Computed values

diffusion of the Si vacancy along the coincidence interface of tetragonal MoSi2(110) with Ti-terminated TiN(111), matched at 4:9 surface cells, rotated by 0.1°, TiN strained by 0.9% and 0.6%
functional: DFT-PBEsol
remark: the same calculation in r2SCAN missed its lab check; an idealized interface
migration barrier in the easiest direction minus the bulk's, plus the segregation energy: 0.15 eV

diffusion of the Si self-interstitial along the (114)[1-10] symmetric tilt grain boundary in C11b WSi2
functional: DFT-PBEsol
remark: not checked against measurements; may depend on the cell's width
migration barrier in the easiest direction minus the bulk's, plus the segregation energy: -3.86 eV

diffusion of the Si self-interstitial along the coincidence interface of Si-terminated CoSi2(111) with Ru(0001), coincidence lattice with 7:13 surface cells, θ = 5.2°, ε(Ru) = 2%, 2%
functional: DFT-PBEsol
remark: the same calculation in r2SCAN missed its lab check; an idealized interface; metastable, as the host can rebuild around the defect; the defect's lowest form includes an antisite, and might come apart
migration barrier in the easiest direction minus the bulk's, plus the segregation energy: -2.05 eV